Computed values

amorphous In-Ga-Zn oxide (In:Ga:Zn = 2:3:1), In atom (neighbours O at 2.12, 2.13 and 2.20 Å; H at 1.93 Å; nearest metal Ga at 2.85 Å; 1.93 Å from the defect) at an O vacancy holding one H (charge 0; as H on metal; the missing O was bonded to 2 In, 1 Ga and 1 Zn; nearest metals In at 2.0 Å, Zn at 2.2 Å, Ga at 2.4 Å, In at 2.9 Å and Ga at 3.5 Å) by HSE06 on r2SCAN geometries (remark: a learned potential made the glass; it may ionize in a larger cell; this form is never the stable one in HSE06) => net s spin on the atom (in its PAW sphere) 0.030 electrons, net p spin on the atom (in its PAW sphere) 0.055 electrons, net d spin on the atom (in its PAW sphere) 0.016 electrons
amorphous InGaZnO4 with a low mass density of 4.75 g cm⁻³, In atom (neighbours O at 2.09, 2.11, 2.14, 2.14 and 2.29 Å; nearest metal Ga at 3.08 Å; 3.05 Å from the defect) at an O vacancy with two H 3.0 Å away (charge +1; as H2; the missing O was bonded to 1 Ga and 2 Zn; the metals nearest to the vacant site are Ga at 1.8 Å, Zn at 2.6 Å, Zn at 2.8 Å, In at 3.1 Å and Ga at 3.7 Å) by HSE06 on r2SCAN geometries (remark: a learned potential made the glass; the structure isn't a minimum in HSE06; this form is never the stable one in HSE06) => net s spin on the atom (in its PAW sphere) -0.001 electrons, net p spin on the atom (in its PAW sphere) -0.001 electrons, net d spin on the atom (in its PAW sphere) 0.001 electrons
amorphous ternary oxide containing gallium and zinc in a mole ratio of 1 to 2, Ga atom (neighbours O at 1.86, 1.88, 1.88 and 1.92 Å; nearest metal Zn at 2.80 Å; 4.9 Å from the defect) at an O vacancy holding one H (charge 0; as H on metal; the missing O was bonded to 3 Ga; nearest metals Ga at 1.7 Å, Ga at 1.9 Å, Ga at 2.3 Å, Zn at 3.4 Å and Zn at 3.7 Å) by HSE06 on r2SCAN geometries (remark: a learned potential made the glass; it may ionize in a larger cell; this form is never the stable one in HSE06) => net s spin on the atom (in its PAW sphere) 0.009 electrons, net p spin on the atom (in its PAW sphere) 0.005 electrons, net d spin on the atom (in its PAW sphere) 0.001 electrons
amorphous In-Ga oxide (In:Ga = 1:2), In atom (neighbours O at 2.09, 2.10, 2.18, 2.26 and 2.27 Å; nearest metal Ga at 3.04 Å; 3.14 Å from the defect) at an O vacancy (charge +1; the missing O was bonded to 3 Ga; nearest metals Ga at 1.6 Å, Ga at 1.8 Å, Ga at 2.1 Å, In at 3.1 Å and Ga at 3.6 Å) by HSE06 on r2SCAN geometries (remark: a learned potential made the glass; it may ionize in a larger cell; this form is never the stable one in HSE06) => net s spin on the atom (in its PAW sphere) 0.004 electrons, net p spin on the atom (in its PAW sphere) 0.001 electrons, net d spin on the atom (in its PAW sphere) 0.001 electrons